unsupported (001) nanosheet comprising 6 cationic layers of m-HfO2 (P21/c), 2×1 cell, bare, 1 Ca_Hf + 1 V_O per 53 Å² cell, dopants in the second cation layer
functional: one-shot HSE06 on r2SCAN+rVV10 orbitals and geometries
remark: the same calculation in r2SCAN+rVV10 missed its lab check; includes a lasting rearrangement of the host; includes a move of the O vacancy to the surface
segregation energy from the film's middle (negative if favorable): -0.823 eV per Ca